MACE-MPA-0 (machine-learned potential) run on hafnium vanadium oxide (HfVO4) [P2_1/c], uniaxial strain ∥ [010]: -1.6% finished: strain energy = 1.279 meV/atom, uniaxial stress (+ tensile, − compressive) = -2.188 GPa
MACE-MPA-0 (machine-learned potential) run on Li2RhAl intermetallic [F-43m], uniaxial strain ∥ [110]: +3.6% finished: strain energy = 6.222 meV/atom, uniaxial stress (+ tensile, − compressive) = 4.133 GPa
SevenNet-l3i5+D3(BJ) (machine-learned potential) run on InGaSe2 [R3m], -2.4% biaxial strain in the (0001) plane finished: strain energy = 9.787 meV/atom, average in-plane stress (σ_xx + σ_yy)/2 (tensile > 0) = -2.522 GPa
r2SCAN meta-GGA run on potassium lanthanum tin oxide (KLaSn2O6) [P4/mmm], +2.4% equibiaxial strain in (001), other strain components zero finished: strain energy = 16.69 meV/atom, average in-plane stress (σ_xx + σ_yy)/2 (tensile > 0) = 8.222 GPa